Computed values

r2SCAN+rVV10 run on parallel-plate capacitor of wurtzite-type AlN(0001) with both Pd(001) plates grounded, 8 cation planes thick, fcc Pd strained to fit the film, abrupt single-domain model, at the interface that the polarization points toward (remark: not checked against measurements) finished: 2D density of Al(film)···Pd(electrode) close contacts = 34.3 per nm², d_min(Al_film–Pd_electrode) = 2.55 Å, interatomic distance averaged over Al(film)···Pd(electrode) contacts = 2.75 Å